Within HSE06 ΔSCF on r2SCAN+rVV10 geometries, a C atom (in a molecule with no bond to the surface; bonded to H, 2 C and Ru; one of 10 alike) of intact adsorbed RuCp2 on amorphous SiO2 surface with OH at an areal density of 4.1 nm⁻² (adsorbed at a surface density of 0.69 × 10¹⁴ per cm²) (remark: not checked against measurements; one small patch, and a learned potential made the glass; the surface is metastable, as it has a lower form) is found to have a core-level C 1s binding-energy shift (relative to C bonded to H, 2 C and Ru in gaseous RuCp2) of 0.19 eV.